Computed values

r2SCAN meta-GGA gives I replacing S (I_S) in titanium monosulfide (space group P-6m2) (1/27 substitution) a substitution energy E_sub of 3.98 eV. PET-MAD-S 1.6+D3(BJ) (machine-learned potential) gives S substituting for Se (next to 1 Bi and 5 Sb) in Bi2Sb4Se3Te6 (space group P1) (1 in 6) a substitution energy E_sub of 0.01 eV. HSE06 hybrid DFT gives Sc2W2C3 (scandium tungsten carbide) (space group C2/m) (remark: doubtful: it includes the strain energy of another functional's geometry) an E_f of -0.50 eV/atom. optB88-vdW gives the (11-20) surface of Ti2GaC (space group R3m) (9.1 Å film) a vacuum work function of 3.07 eV. DFT (PBEsol) predicts that intermetallic HfIrCoIn (space group Imm2) has an elastic modulus C44 of 102.2 GPa, a largest local magnetic moment (spin contribution) of 0.976 μB, a Poisson's ratio ν_H in the Hill approximation of 0.333, an isotropic aggregate V_P of 4.514 km/s, an isotropic aggregate V_S of 2.259 km/s and a Debye temperature from elastic constants of 300.3 K. HSE06 hybrid DFT predicts that a neutral Se vacancy defect (Vac_Se) (site 2 of 4) in Mg2Cd3SSe4 (space group Cm) (30-atom cell, chemical potentials of the pure elements) (remark: doubtful: it includes the strain energy of another functional's geometry) has a formation enthalpy of 3.01 eV. r2SCAN meta-GGA gives the intermetallic CrRh3(100) surface (space group I4/mmm) (slab thickness = 5.6 Å) (remark: doubtful) a calculated bandgap of 0.00 eV. DFT (PBEsol) predicts that Lu substituting for Ba in Ba2InTaO6 (space group Fm-3m) (1 in 8) (remark: doubtful: the result may have an error that comes from the set-up or the analysis) has an average distance from the impurity site to the 12 nearest atoms of 2.806 Å. BEEF-vdW gives intermetallic Y3NbRu4 (space group P4/mmm) a density of states N(E) averaged over approximately E_F ± 0.4 eV of 0.567 states/eV per atom. r²SCAN+rVV10 gives Sn2Sb2Se5 (space group P-3m1) an E_f of -0.34 eV/atom. As measured, Sn2Sb2Se5 (phase not stated) has a formation enthalpy of -338.6 kJ/mol (298 K, EMF). MACE-MPA-0 (machine-learned potential) gives Ag3AuO4 (space group P-1) a V/N of 15.6 Å^3/atom. DFT (PBEsol) predicts that Pd replacing Ir (Pd_Ir) in intermetallic Ti2Ir2Au (space group P4/mbm) (1/12 substitution) has a substitution energy E_sub of 0.21 eV.